Computed values

| Compound | Symmetry | Method | Result |
|---|---|---|---|
| Mg2BeAsBr3 | No. 164 | HSE06 | calculated band-gap energy 2.16 eV |
| Li7Sr4CuSi4O16 | No. 81 | HSE06 | calculated energy gap including spin-orbit interaction 4.24 eV |